- Be13C5N2 [Amm2, #38]: r2SCAN meta-GGA computed energy gap 1.15 eV
- CsCl-type RbF: DD-r2SCANH with spin-orbit coupling computed energy gap 11.83 eV; vs expt.: RbF (Fm-3m): band gap = 10.4 eV
- MgCrO4 [I-4]: r2SCAN0 computed energy gap 5.50 eV
- K2SnTe5 [I4/mcm, #140]: HSE06 hybrid DFT computed energy gap 1.03 eV
- Ba2HfS4 [I4/mmm, #139]: HSE06 hybrid DFT computed energy gap 1.64 eV
- HfTiO4 [P2/c, #13]: HSEsol computed energy gap 4.87 eV; vs expt.: HfTiO4 (orthorhombic, Pbcn): optical gap = 3.42 eV (nanostructure, nanocrystalline sputtered film, allowed indirect transition, optical transmission)
- rock-salt BaO [Fm-3m, #225]: HSE06 hybrid DFT computed energy gap 3.27 eV; vs expt.: band gap = 4.2 eV (single crystal)
- K2GaAlTeSe3 [Cmmm, #65]: HSE06 hybrid DFT computed energy gap 2.81 eV
- GdZr6MoO16 [I422, #97]: HSE06 hybrid DFT computed energy gap 2.44 eV
- BeWH4CO4 [F-43m]: HSE06 hybrid DFT computed energy gap 6.31 eV
- KPb5ScO12 [Cm, #8]: HSE06 hybrid DFT computed energy gap 1.95 eV
- Nd2PdO4 [Cmce, #64]: HSE06 hybrid DFT (remark: 4f levels left out) computed energy gap 1.53 eV
- Hf6Nb43Ge23 [Pm, #6]: r2SCAN meta-GGA computed energy gap 0.00 eV
- SnMoO4F2 [P-1]: r2SCAN+rVV10 computed energy gap 3.55 eV
- Rb2SrO2 [R-3m, #166]: HSE06 hybrid DFT computed energy gap 0.89 eV
- Lu2WO6 [P2/c, #13]: HSE06 hybrid DFT computed energy gap 4.74 eV